r2SCAN predicts that the (11-22) surface plane of Ge3Ti4V (No. 162) has a work function Φ of 4.1 eV.
LDA gives the (211) surface plane of tetragonal pentatungsten trisilicide a work function Φ of 4.8 eV.
r2SCAN gives the (041) surface plane of Cu2Dy3Ga3 (No. 63) a work function Φ of 3.0 eV.
r2SCAN gives the (111) surface plane of IrSiTi (No. 62) a work function Φ of 4.4 eV.
r2SCAN predicts that the (0001) surface plane of Ag3Au3In (No. 176) has a work function Φ of 4.8 eV.
r2SCAN+rVV10 predicts that the (0001) surface plane of Rh3Y (No. 194) has a work function Φ of 3.0 eV.
r2SCAN predicts that the (10-1) surface plane of C5Hf6O (No. 12) has a work function Φ of 3.1 eV.
r2SCAN predicts that the (001) surface plane of AgAu5Ge (No. 123) has a work function Φ of 5.0 eV.
r2SCAN predicts that the (0001) surface plane of lithium borocarbide (No. 194) has a work function Φ of 1.5 eV.
r2SCAN+rVV10 gives the (112) surface of Sr5Ge3 (I4/mcm) a work function Φ of 2.2 eV.
r2SCAN gives the (210) surface of Nb6OsPd (Pm-3) a work function Φ of 4.1 eV.
r2SCAN gives the (001) surface plane of Ir2Rh (No. 71) a work function Φ of 4.8 eV.
r2SCAN gives the (010) surface of Sr2Ga3 (Cmcm) a work function Φ of 2.5 eV.
r2SCAN+rVV10 gives the (101) surface of SrAuGa (Pnma) a work function Φ of 2.5 eV.
r2SCAN gives the (11-22) surface plane of Mn4Sb3Te (No. 187) a work function Φ of 4.5 eV.
r2SCAN predicts that the (110) surface of D022 TaAl3 (I4/mmm) has a work function Φ of 4.0 eV. Measurements on TaAl3 (phase not stated) find a work function of 3 eV (1500 K, approximate).
r2SCAN+rVV10 gives the (131) surface of Hf4O (Cmce) a work function Φ of 3.7 eV.
r2SCAN gives the (610) surface plane of GaPt2 (No. 51) a work function Φ of 5.2 eV.
r2SCAN predicts that the (10-12) surface plane of CLu5Si3 (No. 193) has a work function Φ of 3.5 eV.
r2SCAN gives the (102) surface plane of MoNb2 (No. 139) a work function Φ of 4.2 eV.
r2SCAN predicts that the (012) surface plane of CrFe4 (No. 69) has a work function Φ of 4.1 eV.
r2SCAN+rVV10 gives the (210) surface plane of inverse perovskite Ba3OPb a work function Φ of 2.4 eV.
r2SCAN gives the (100) surface plane of Al2LaZn2 (No. 139) a work function Φ of 3.9 eV.
r2SCAN predicts that the (010) surface plane of N2Zr5 (No. 15) has a work function Φ of 3.4 eV.
r2SCAN gives the (130) surface of ZrGe2 (Cmcm) a work function Φ of 4.2 eV.
r2SCAN predicts that the (001) surface of NaV3O7 (Pmmn) has a work function Φ of 4.1 eV.
RPBE gives the (20-3) surface plane of GePd5 (No. 12) a work function Φ of 4.7 eV.
r2SCAN gives the (11-20) surface plane of Ta6Zn7 (No. 166) a work function Φ of 4.7 eV.
r2SCAN gives the (0001) surface plane of CGa2Ti6 (No. 164) a work function Φ of 4.2 eV.
r2SCAN predicts that the (113) surface of Nb3Tc (P4/mmm) has a work function Φ of 3.7 eV.
r2SCAN predicts that the (10-14) surface plane of Ta5W2 (No. 166) has a work function Φ of 4.1 eV.
r2SCAN predicts that the (0001) surface of Zr5PdSb3 (P63/mcm) has a work function Φ of 3.3 eV.